Simulation summary

## Sn at the Σ5 (310)[001] symmetric tilt grain boundary in bcc Mo, substituting for Mo, 3.19 solute atoms per nm²
PBEsol + Landauer transport results
remark: the same calculation in r2SCAN missed its lab check on pure metals' clean boundaries; may not be converged
impurity-induced excess boundary resistance (resistance × area): 0.382 fΩ m²
RA product: 1.02 fΩ m²
mean electron reflectance: 56.4 %
Landauer conductance per unit area: 0.5528 ×10¹⁵ S/m²

## chlorine-containing Σ = 5 (001) twist boundary in face-centred cubic Cu, substitutional at Cu site, 3.13 solute atoms/nm²
PBEsol + Landauer transport results
remark: the same calculation in r2SCAN missed its lab check on pure metals' clean boundaries; the solute changed the boundary's structure; may not be converged
impurity-induced excess boundary resistance (resistance × area): 0.403 fΩ m²
RA product: 0.564 fΩ m²
mean electron reflectance: 38.5 %
Landauer conductance per unit area: 0.6824 ×10¹⁵ S/m²